{"compound": "K5Cl4I", "space_group": "P4/mmm", "method": "PET-MAD-S 1.6 (machine-learned potential)", "bulk modulus K [GPa]": 15}
{"compound": "α-quartz GeO2", "method": "DFT-r2SCAN", "remark": "doubtful: it includes the strain energy of another functional's geometry", "E_form [eV/atom]": -1.75, "experimental value": "formation enthalpy -132.6 kcal/mol (hexagonal)"}